Calculated properties

Crystal, System, Functional, Remark, Transition-state energy relative to the adsorbed state [eV], TS energy relative to separated reactants [eV]
clean (100)-oriented TiN surface, "reaction HfCp2Cl2 → C10H9Cl2Hf* + H* (by C-H scission, with the H going to the surface's N; HfCp2Cl2 = dichlorobis(cyclopentadienyl)hafnium), 1.16 nm² periodic slab model", r2SCAN+rVV10, this method missed its lab check on barriers, 0.84, -0.49